Calculated properties

With r2SCAN+rVV10, we obtain for RbYThTiO<sub>6</sub> (P4/nmm, #129) a computed band gap of 2.12 eV. Calculations on cubic SmPd2Pb (Fm-3m) with r²SCAN (remark: 4f levels left out) yield a computed band gap of 0.00 eV. With HSE06, we obtain for MgIn<sub>10</sub>SnTe<sub>12</sub>Se<sub>6</sub> (P1, #1) a computed band gap of 1.30 eV. With DD-r2SCANH with spin-orbit coupling, we obtain for strontium nitride chloride (R-3m, #166) a computed band gap of 3.70 eV. With HSE06, we obtain for K<sub>2</sub>MgCl<sub>4</sub> (Fd-3m, #227) a computed band gap of 6.42 eV. With HSE06, we obtain for Hg13In4As12Se36 (C2) a computed band gap of 2.24 eV. Calculations on Zr<sub>2</sub>MoAl<sub>3</sub> (P6<sub>3</sub>/mmc, #194) with r²SCAN yield a computed band gap of 0.00 eV. Calculations on PtGe<sub>4</sub> (Ccce, #68) with r²SCAN yield a computed band gap of 0.00 eV. Calculations on Li<sub>2</sub>GdSiN<sub>3</sub> (C2/m, #12) with HSE06 yield a computed band gap of 3.29 eV. Calculations on Ga<sub>7</sub>As<sub>3</sub>O<sub>18</sub> (P-1, #2) with HSE06 yield a computed band gap of 3.56 eV. Calculations on InGaO3 (Pna21) with G0W0 with spin-orbit coupling yield a computed band gap of 3.79 eV. In the lab, InGaO3 (β-Ga2O3 type, C2/m) shows a band gap of 3.3 eV (approximate). Calculations on GePBr (Pnma) with r²SCAN yield a computed band gap of 2.11 eV.